MACE-MPA-0 (machine-learned potential) run on NbSi [P213] finished: energy relative to the Cmcm structure = 54.84 meV/atom
WC run on NiB [Pnma] (remark: doubtful: it includes the strain energy of another functional's geometry) finished: energy relative to the Cmcm structure = 3.38 meV/atom
TM run on CoB [I4₁/amd] (remark: doubtful: it includes the strain energy of another functional's geometry) finished: energy relative to the Cmcm structure = 19.92 meV/atom
DFT (LDA) run on InVO₄ [Pnc2] (remark: doubtful: it includes the strain energy of another functional's geometry) finished: energy relative to the Cmcm structure = 16.91 meV/atom
r2SCAN-L run on HfSi [P63/mmc] (remark: doubtful: it includes the strain energy of another functional's geometry) finished: energy relative to the Cmcm structure = 565.3 meV/atom